First-principles data

In2Ga3Al2N7 in R3m by PET-OMat-S (machine-learned potential) => C44 74.63 GPa, ν$_{VRH}$ 0.259, estimated Vickers hardness (empirical correlation) 13.30 GPa, polycrystalline longitudinal elastic wave velocity v$_l$ 6.982 km s⁻¹, polycrystalline shear wave velocity 3.982 km s⁻¹, elastic Debye temperature θ$_D$ 566.0 K
MoCoPt$_2$ in P4/mmm by EAM (force field) => C44 95.39 GPa, ν$_{VRH}$ 0.373, polycrystalline longitudinal elastic wave velocity v$_l$ 4.420 km s⁻¹, polycrystalline shear wave velocity 1.987 km s⁻¹, elastic Debye temperature θ$_D$ 275.5 K
HfSn$_2$S$_6$ in P$\bar{3}$1m by MACE-MPA-0+D3(BJ) (machine-learned potential) => C44 13.51 GPa, ν$_{VRH}$ 0.279
Ir$_4$Zn$_3$Sn in I4/mmm by SevenNet-0 (machine-learned potential) => C44 46.62 GPa, ν$_{VRH}$ 0.433, polycrystalline longitudinal elastic wave velocity v$_l$ 4.061 km s⁻¹, polycrystalline shear wave velocity 1.393 km s⁻¹, elastic Debye temperature θ$_D$ 192.1 K
FeCo5Al4 in P4/mmm by PET-OMat-S (machine-learned potential) => C44 136.6 GPa, ν$_{VRH}$ 0.258, polycrystalline longitudinal elastic wave velocity v$_l$ 6.821 km s⁻¹, polycrystalline shear wave velocity 3.893 km s⁻¹, elastic Debye temperature θ$_D$ 568.8 K
AuBiO2 in P63/mmc by MACE-MPA-0 (machine-learned potential) => C44 12.42 GPa, ν$_{VRH}$ 0.389
AgAuZnSiTe4 in I-4 by PET-MAD-S 1.6 (machine-learned potential) => C44 25.16 GPa, ν$_{VRH}$ 0.341, polycrystalline longitudinal elastic wave velocity v$_l$ 3.388 km s⁻¹, polycrystalline shear wave velocity 1.665 km s⁻¹, elastic Debye temperature θ$_D$ 179.9 K
Ta$_4$Al$_{23}$ in P6$_3$/mmc by PBEsol => C44 45.14 GPa, ν$_{VRH}$ 0.260, polycrystalline longitudinal elastic wave velocity v$_l$ 6.152 km s⁻¹, polycrystalline shear wave velocity 3.503 km s⁻¹, elastic Debye temperature θ$_D$ 450.0 K
K$_2$MoF$_6$ in P$\bar{3}$m1 by MACE-MPA-0 (machine-learned potential) => C44 3.18 GPa, ν$_{VRH}$ 0.301, polycrystalline longitudinal elastic wave velocity v$_l$ 2.749 km s⁻¹, polycrystalline shear wave velocity 1.466 km s⁻¹, elastic Debye temperature θ$_D$ 190.5 K
Hf$_4$GaGeB$_2$ in P$\bar{6}$m2 by PET-MAD-S 1.6 (machine-learned potential) => C44 96.93 GPa, ν$_{VRH}$ 0.240, polycrystalline longitudinal elastic wave velocity v$_l$ 4.517 km s⁻¹, polycrystalline shear wave velocity 2.643 km s⁻¹, elastic Debye temperature θ$_D$ 338.4 K
Mn$_3$SiTe$_4$ in I$\bar{4}$2m by PET-OMat-S (machine-learned potential) (remark: not the ground state) => C44 13.24 GPa, ν$_{VRH}$ 0.320, polycrystalline longitudinal elastic wave velocity v$_l$ 3.262 km s⁻¹, polycrystalline shear wave velocity 1.678 km s⁻¹, elastic Debye temperature θ$_D$ 176.6 K
Fe$_7$Al$_2$ in P$\bar{3}$m1 by PET-OMat-S (machine-learned potential) => C44 59.57 GPa, ν$_{VRH}$ 0.294, polycrystalline longitudinal elastic wave velocity v$_l$ 5.885 km s⁻¹, polycrystalline shear wave velocity 3.181 km s⁻¹, elastic Debye temperature θ$_D$ 464.9 K
Cr$_3$Hf$_4$ in I4/mmm by PET-OMat-S (machine-learned potential) => C44 34.52 GPa, ν$_{VRH}$ 0.313, polycrystalline longitudinal elastic wave velocity v$_l$ 3.436 km s⁻¹, polycrystalline shear wave velocity 1.793 km s⁻¹, elastic Debye temperature θ$_D$ 229.9 K
Ba3NiNb2O9 in P-3m1 by CHGNet 0.3.0 (machine-learned potential) => C44 47.84 GPa, ν$_{VRH}$ 0.312, polycrystalline longitudinal elastic wave velocity v$_l$ 5.542 km s⁻¹, polycrystalline shear wave velocity 2.894 km s⁻¹, elastic Debye temperature θ$_D$ 398.6 K
CoPt3 in P4/nmm by r2SCAN (remark: doubtful) => C44 82.54 GPa, ν$_{VRH}$ 0.367, polycrystalline longitudinal elastic wave velocity v$_l$ 4.336 km s⁻¹, polycrystalline shear wave velocity 1.990 km s⁻¹, elastic Debye temperature θ$_D$ 275.2 K
In$_5$N$_3$As$_2$ in R3m by MACE-MPA-0 (machine-learned potential) => C44 20.22 GPa, ν$_{VRH}$ 0.346, estimated Vickers hardness (empirical correlation) 3.870 GPa, polycrystalline longitudinal elastic wave velocity v$_l$ 4.236 km s⁻¹, polycrystalline shear wave velocity 2.054 km s⁻¹, elastic Debye temperature θ$_D$ 249.3 K
In$_4$AsSb$_3$ in I$\bar{4}$2m by PET-OMat-S (machine-learned potential) => C44 26.06 GPa, ν$_{VRH}$ 0.286, estimated Vickers hardness (empirical correlation) 2.840 GPa, polycrystalline longitudinal elastic wave velocity v$_l$ 3.418 km s⁻¹, polycrystalline shear wave velocity 1.870 km s⁻¹, elastic Debye temperature θ$_D$ 190.3 K
RhCo5 in P-62m by PBEsol => C44 106.3 GPa, ν$_{VRH}$ 0.296, polycrystalline longitudinal elastic wave velocity v$_l$ 6.273 km s⁻¹, polycrystalline shear wave velocity 3.374 km s⁻¹, elastic Debye temperature θ$_D$ 503.5 K
Cu$_2$CoGaSe$_4$ in I$\bar{4}$2m by MACE-MPA-0 (machine-learned potential) => C44 28.97 GPa, ν$_{VRH}$ 0.352, polycrystalline longitudinal elastic wave velocity v$_l$ 3.969 km s⁻¹, polycrystalline shear wave velocity 1.894 km s⁻¹, elastic Debye temperature θ$_D$ 227.6 K
Ba3SrTi4O10 in I4/mmm by MACE-MPA-0 (machine-learned potential) => C44 52.09 GPa, ν$_{VRH}$ 0.276, polycrystalline longitudinal elastic wave velocity v$_l$ 6.046 km s⁻¹, polycrystalline shear wave velocity 3.363 km s⁻¹, elastic Debye temperature θ$_D$ 454.7 K
TaP in Fm-3m by PBEsol => C44 37.66 GPa, ν$_{VRH}$ 0.321, polycrystalline longitudinal elastic wave velocity v$_l$ 5.247 km s⁻¹, polycrystalline shear wave velocity 2.696 km s⁻¹, elastic Debye temperature θ$_D$ 358.6 K
CdZr$_2$Mo in P4/mmm by PET-OMat-S (machine-learned potential) => C44 18.94 GPa, ν$_{VRH}$ 0.370, polycrystalline longitudinal elastic wave velocity v$_l$ 4.148 km s⁻¹, polycrystalline shear wave velocity 1.883 km s⁻¹, elastic Debye temperature θ$_D$ 230.5 K
VRuPd$_2$ in P4/mmm, with the lattice vectors of VRuCo$_2$ by PET-OMat-S (machine-learned potential) => C44 302.8 GPa, ν$_{VRH}$ 0.321, polycrystalline longitudinal elastic wave velocity v$_l$ 7.903 km s⁻¹, polycrystalline shear wave velocity 4.060 km s⁻¹, elastic Debye temperature θ$_D$ 594.5 K
InB$_7$P$_6$As$_2$ in P3m1 by MACE-MPA-0 (machine-learned potential) => C44 13.20 GPa, ν$_{VRH}$ 0.299
Mn$_2$Mo$_3$Pt$_2$Ni$_3$ in P4/mmm by PET-OMat-S (machine-learned potential) => C44 124.2 GPa, ν$_{VRH}$ 0.311, polycrystalline longitudinal elastic wave velocity v$_l$ 5.153 km s⁻¹, polycrystalline shear wave velocity 2.697 km s⁻¹, elastic Debye temperature θ$_D$ 375.1 K
Co$_2$Pt$_3$Ni$_2$ in R3m by EAM (force field) => C44 61.22 GPa, ν$_{VRH}$ 0.358, polycrystalline longitudinal elastic wave velocity v$_l$ 4.324 km s⁻¹, polycrystalline shear wave velocity 2.033 km s⁻¹, elastic Debye temperature θ$_D$ 291.5 K
KZnN$_3$O$_6$ in R3 by SevenNet-l3i5 (machine-learned potential) => C44 10.02 GPa, ν$_{VRH}$ 0.304, polycrystalline longitudinal elastic wave velocity v$_l$ 3.770 km s⁻¹, polycrystalline shear wave velocity 2.001 km s⁻¹, elastic Debye temperature θ$_D$ 282.3 K
Be2HgZn2Se5 in R3m by SevenNet-l3i5 (machine-learned potential) => C44 19.41 GPa, ν$_{VRH}$ 0.320, polycrystalline longitudinal elastic wave velocity v$_l$ 3.910 km s⁻¹, polycrystalline shear wave velocity 2.011 km s⁻¹, elastic Debye temperature θ$_D$ 237.8 K
Sc5PtAg4 in P4/mmm by PBEsol => C44 49.89 GPa, ν$_{VRH}$ 0.328, polycrystalline longitudinal elastic wave velocity v$_l$ 4.527 km s⁻¹, polycrystalline shear wave velocity 2.292 km s⁻¹, elastic Debye temperature θ$_D$ 287.0 K
Ce$_2$Pt$_4$ZnAl$_3$ in P$\bar{4}$m2 by PET-OMat-S (machine-learned potential) => C44 42.95 GPa, ν$_{VRH}$ 0.422, polycrystalline longitudinal elastic wave velocity v$_l$ 3.545 km s⁻¹, polycrystalline shear wave velocity 1.304 km s⁻¹, elastic Debye temperature θ$_D$ 165.2 K
Nb6ZnBi2 in P-62m by PET-MAD-S 1.6 (machine-learned potential) => C44 60.01 GPa, ν$_{VRH}$ 0.331, polycrystalline longitudinal elastic wave velocity v$_l$ 4.467 km s⁻¹, polycrystalline shear wave velocity 2.248 km s⁻¹, elastic Debye temperature θ$_D$ 278.3 K
Ti$_8$NiZn$_3$ in P4/mmm by PET-OMat-S (machine-learned potential) => C44 90.57 GPa, ν$_{VRH}$ 0.299, polycrystalline longitudinal elastic wave velocity v$_l$ 5.664 km s⁻¹, polycrystalline shear wave velocity 3.031 km s⁻¹, elastic Debye temperature θ$_D$ 400.9 K